Calculated properties

At the HSE06 level, monoclinic Cd3PbS4 (Cm) shows an E_f of -0.62 eV per atom.
According to r²SCAN, tetragonal AlFe7 (I4/mmm) (remark: doubtful) has an E_f of -0.10 eV per atom.